W on Hf's site in HfZrO4 [Pc] (polar orthorhombic phase, Hf and Zr in alternate (001) planes, charge 0, spin 1, about C1 symmetry, nucleus: Zr with 7 O at 2.04 to 2.26 Å, 3.44 Å from the atom with the most spin) was studied in HSE06 (remark: hardly checked against measurements for such a metal; the isotropic part is numerically unsure by about 3 MHz; the isotropic part lacks core polarization), where its isotropic ⁹¹Zr HFCC equals -6.65 MHz.
The (Y_Zr + Ta_Zr) complex in monoclinic zirconia [P2_1/c] (charge -1, spin 1/2, about C1 symmetry, nucleus: Zr with 7 O at 2.01 to 2.31 Å, 3.93 Å from the atom with the most spin) was studied in r2SCAN on HSE06 geometries (remark: hardly checked against measurements for such a metal; the isotropic part is numerically unsure by about 3 MHz; the isotropic part lacks core polarization; in a test radical the isotropic part was over 25% off the all-electron value), where its isotropic ⁹¹Zr HFCC equals 4.92 MHz.